Formula  System  Functional  Remark  Result
reduced-density amorphous InGaZnO₄ (ρ = 4.75 g cm⁻³)  O atom (of a hydroxyl; neighbours Ga at 2.04 Å (which has 5 O), In at 2.26 Å (5 O), In at 2.42 Å (6 O); H at 0.976 Å; 0.98 Å from the defect) at interstitial H (charge +1; as a hydroxyl; nearest metals Ga at 2.5 Å, In at 2.8 Å, In at 2.9 Å, In at 3.0 Å and In at 3.0 Å)  HSE06 ΔSCF on r2SCAN geometries  a learned potential made the glass; includes a lasting rearrangement of the glass; without the cell's charged background, about 0.2 eV higher per unit of positive charge  O 1s chemical shift in binding energy, referenced to the average of all O sites in the defect-free film 1.25 eV
α-cristobalite SiO2(101) with 4.9 single silanols per nm²  O atom (in C6H21HfN3O4Ta; bonded to H and Ta; donating an H bond to O; one of 3 alike) of the adsorbed product of the step Ta-O-H* + Hf(NMe2)4 → Ta-O-Hf(NMe2)3* + HNMe2 (earlier: TaCl5 binds at O-H and loses Cl as HCl, then H2O replaces the grafted group's Cl with OH, releasing HCl (four times)), coverage 0.61 per nm²  HSE06 ΔSCF on r2SCAN+rVV10 geometries  not checked against measurements; the product may have lower forms  shift in O 1s core ionisation energy relative to oxygen attached to 2 H in H₂O gas -3.12 eV